First-principles data

We ran DFT (r2SCAN) on La_i in amorphous Na2Si2O5 (in the +3 charge state, mean over the most stable site of each cell) (remark: this method missed its lab check; a learned potential made the glass) and found that its distance from La to its nearest atom is 2.37 Å.